Calculated properties

According to r2SCAN, monoclinic Mg2Ag3Ga2 (#12) has a DOS at the Fermi level of 0.24 per eV per atom.
According to r2SCAN, orthorhombic Ti2AuGa3 (#44) has a PDOS(EF) of titanium 3d orbitals per eV per atom of Ti of 0.75, a PDOS(EF) of gold 5d orbitals per eV per atom of Au of 0.065, a PDOS(EF) of gallium 4s orbitals per eV per atom of Ga of 0.010 and a PDOS(EF) of gallium 4p orbitals per eV per atom of Ga of 0.071.
At the r2SCAN level, hexagonal Zr6RuSb2 (#189) shows an absorptive part of the interband relative permittivity at 3 eV of 14 and an absorptive part of the interband relative permittivity at 5 eV of 11.
According to r2SCAN, monoclinic Ta6Mo2Os (#12) has a mean atomic volume of 17 Å³/atom.
According to r2SCAN+rVV10, rhombohedral Ag3PdCl8 (#166) has a PDOS(EF) of silver 4d orbitals per eV per atom of Ag of 0.99, a PDOS(EF) of palladium 4d orbitals per eV per atom of Pd of 0.20 and a PDOS(EF) of chlorine 3p orbitals per eV per atom of Cl of 0.51.
According to r2SCAN, La2CoAl8 (P4/mmm) has a ρ × λ (worst axis) of 45.3 ×10⁻¹⁶ Ω m².
According to r2SCAN, trigonal LaScCu2Si2 (#164) has an absorptive part of the interband relative permittivity at 0.5 eV of 32, an absorptive part of the interband relative permittivity at 0.75 eV of 26, an absorptive part of the interband relative permittivity at 1 eV of 23, an absorptive part of the interband relative permittivity at 1.25 eV of 18, an absorptive part of the interband relative permittivity at 1.5 eV of 17 and an absorptive part of the interband relative permittivity at 2 eV of 17.
According to HSE06, orthorhombic Rb2MgO2 (#72) has a calculated minimum vertical gap between the valence and conduction bands of 4.38 eV and a calculated E_gap with SO coupling of 3.98 eV.
According to r2SCAN, tetragonal Sc2AgZn2 (#127) has a reflectance dip wavelength of 560 nm and a reflectance at the dip minimum of 46 %.
At the r2SCAN+rVV10 level, triclinic C11H11IN2O2 (#2) shows an average partial charge on carbon by Bader partitioning of 0.22 e, an average partial charge on hydrogen by Bader partitioning of 0.11 e, an average partial charge on oxygen by Bader partitioning of -1.21 e, an average partial charge on nitrogen by Bader partitioning of -0.70 e and an average partial charge on iodine by Bader partitioning of 0.16 e.
At the r2SCAN level, tetragonal Ce2NiN2 (#139) shows a mean ε2 over 800–2500 nm (interband only, no Drude term) of 20.
At the r2SCAN+U level, cubic Ra2MgPuO6 (#225) shows an energy above the ground-state hull of 0.0 meV/atom and a ρ_calc of 8.94 g/cm3.
According to r2SCAN, Sr2Pt4ZnGe3 (P-4m2) has a formation energy of -0.8 eV/atom.
According to r2SCAN, trigonal MgGeTeO6 (#163) has a mh* (ab plane) of 15 mₑ and a hole effective mass along the c axis of 2.4 mₑ.
At the r2SCAN level, hexagonal Na6MgO4 (#186) shows an O 2p orbital occupancy per atom of 5.4 and an occupied O 2p band center relative to the valence band maximum of -0.71 eV.
According to r2SCAN, trigonal BaTi(PO4)2 (#164) has a mean atomic volume of 14 Å³/atom.
According to r2SCAN, tetragonal LaSc2Pd3 (#123) has a bare Drude plasma energy of 5.01 eV, a minimum unscreened ħω_p over polarizations of 3.48 eV, a lowest bulk plasmon energy of 10.82 eV, a negative of the ratio of the real to the imaginary part of the permittivity at 633 nm of 0.54, a solar absorptance αs (opaque) of 39 % and a daylight transmission at 10 nm thickness of 40 %.
At the HSE06 level, trigonal CaPtRhO6 (#163) shows a calculated minimum vertical gap between the valence and conduction bands of 0.49 eV.
At the r2SCAN level, orthorhombic GdOs2B2 (#70) shows a PDOS(EF) of gadolinium 5d orbitals per eV per atom of Gd of 0.17, a PDOS(EF) of gadolinium 4f orbitals per eV per atom of Gd of 0.022, a PDOS(EF) of osmium 5d orbitals per eV per atom of Os of 0.48 and a PDOS(EF) of boron 2p orbitals per eV per atom of B of 0.085.
According to r2SCAN, γ-Au5Zn8 (#217) has a rigidity modulus of 46.8 GPa, an elastic modulus (E) of 125 GPa, a transverse contraction ratio of 0.33, a ρ_calc of 12.4 g/cm3, a B of 126 GPa and a universal elastic anisotropy index of 0.01.
At the r2SCAN+rVV10 level, orthorhombic ZrSnTe3 (#62) shows a pressure derivative of the band gap of -56.2 meV/GPa, a calculated band-gap deformation potential dE_g/d ln V of 1.25 eV, a calculated dE_g^dir/d ln V of 1.27 eV and a B of 22.2 GPa.
At the r2SCAN+rVV10 level, monoclinic C6H6CaCl2N2O (#7) shows a mh* (12° from c) of 5.2 mₑ and a mh* (12° from a*) of 15 mₑ.
At the r2SCAN+rVV10 level, rhombohedral Ba2HfTiSe6 (#166) shows a DOS-weighted average of E − EF over occupied Se 4p states of -2.59 eV.
At the r2SCAN level, orthorhombic Cu4Au4Zn3 (#71) shows a mean ε2 over 800–2500 nm (interband only, no Drude term) of 25.